Calculated properties

| Formula | Space group | Theory | Result |
|---|---|---|---|
| Rb2AgScI6 | Fm-3m | r²SCAN+rVV10 | calculated minimum direct band gap 2.54 eV; calculated Eg^SOC 2.24 eV |
| Cd2PbSiAs4 | I-4 | r²SCAN+rVV10 | hole effective mass in the ab plane 0.59 m₀; c-axis hole mass mh,c 0.44 m₀ |
| LaY2Pt4 | Immm | r2SCAN | plasma frequency ωp 3.44 eV; rms band velocity at the Fermi level 4.23 ×10⁵ m/s; ρ0λ product 19.3 ×10⁻¹⁶ Ω m²; min. plasma freq. 2.93 eV; max. plasma freq. 3.80 eV; resistivity–mean free path product along the best axis 15.8 ×10⁻¹⁶ Ω m² |
| BaCu2Ga | Pmmn | r2SCAN | spectral position of the reflectivity minimum 410 nm; R at the reflectance dip 29 % |